- monoclinic lead tungsten oxide (Pb3WO6) (space group P2_1/c, no. 14): r2SCAN+rVV10 energy offset between the first and second valence bands 0.21 eV
- LiVO2(IO3)2 (space group P21/c): r2SCAN energy offset between the first and second valence bands 0.00 eV
- monoclinic Li2Na2P2S6 (space group C2/m, no. 12): r2SCAN energy offset between the first and second valence bands 0.25 eV
- LaAlS3 (space group Pna21): r2SCAN energy offset between the first and second valence bands 0.00 eV
- monoclinic cesium thorium sulfide (CsThS3) (space group C2/m, no. 12): r2SCAN+rVV10 energy offset between the first and second valence bands 0.34 eV
- CaSnTeO6 (space group P-31c): r2SCAN energy offset between the first and second valence bands 0.00 eV
- SmPoCl (space group P4/nmm): r2SCAN+rVV10 energy offset between the first and second valence bands 0.00 eV
- Ba2BiV3O11 (space group P21/c): r2SCAN energy offset between the first and second valence bands 0.00 eV
- rhombohedral C12H24Al2F12N24Zn3 (space group R-3, no. 148): r2SCAN+rVV10 energy offset between the first and second valence bands 0.02 eV
- tetragonal potassium tantalum niobium oxide (K2TaNbO6) (space group P4mm, no. 99): r2SCAN energy offset between the first and second valence bands 0.05 eV
- orthorhombic Nb2Sb2S7 (space group Imm2, no. 44): r2SCAN+rVV10 energy offset between the first and second valence bands 0.84 eV
- triclinic C3H3O2N4I (space group P-1, no. 2): r2SCAN+rVV10 energy offset between the first and second valence bands 0.36 eV